DFT results

* ScZrPSe (R3m, No. 160), (11-20) surface plane, 9.2 Å film: hybrid DFT (HSE06) average DOS within approximately ±0.2 eV of the Fermi level 0.410 states/eV per atom
* Ba2Ag (P-3m1, No. 164), (10-10) surface plane, 4.1 Å film: hybrid DFT (HSE06) average DOS within approximately ±0.2 eV of the Fermi level 1.628 states/eV per atom